DFT results

compound & case & theory & remark & isotropic hyperfine constant a$_{iso}$ of ¹³⁹La [MHz] & b(¹³⁹La) (A∥ = a$_{iso}$ + 2b) [MHz] \\
\hline
A-type lanthanum sesquioxide & Y$_\text{La}$–H$_\text{i}$, charge 0, spin 1/2, about Cs symmetry, nucleus: La with 7 O at 2.35 to 2.74 Å, 4.81 Å from the atom with the most spin, mean of 2 alike & r2SCAN on HSE06 geometries & this charge is never the stable one; the isotropic part lacks core polarization & 26.7 & 4.07 \\